Task: estimate the r2SCAN result for O19 Pr8 Ru4 in No. 81.
Answer: E_form -2.7 eV per atom

Q: What does r2SCAN+rVV10 give for Mo4 Te3 in No. 11?
A: The E_form is -0.2 eV per atom.

Q: What does r2SCAN give for Fr1 Pt1 Sb2 Tl1 in No. 63?
A: The E_form is -0.4 eV per atom.

Task: estimate the r2SCAN result for La6FeRu in P21/m.
Answer: E_form 0.0 eV per atom

Q: What does r2SCAN give for In4 O5 W1 in No. 2?
A: The E_form is -1.5 eV per atom.

Q: What does r2SCAN give for B1 Pd1 in No. 194?
A: The E_form is 0.0 eV per atom.

Q: What does r2SCAN give for K3CrH7 in Fmm2?
A: The E_form is -0.2 eV per atom.

Q: What does r2SCAN give for HfGe in Cmcm (no spin)?
A: The E_form is -0.7 eV per atom.

Q: What does r2SCAN+rVV10 give for As4 Fe1 O1 Y4 in No. 115?
A: The E_form is -1.8 eV per atom.

Task: estimate the r2SCAN result for Mn3 Mo1 Si4 Sm2 in No. 115.
Answer: E_form -0.6 eV per atom

Task: estimate the r2SCAN result for N1 Sc3 in No. 12.
Answer: E_form -1.1 eV per atom

Q: What does r2SCAN give for As1 I2 Na1 Sr2 in No. 164?
A: The E_form is -1.6 eV per atom.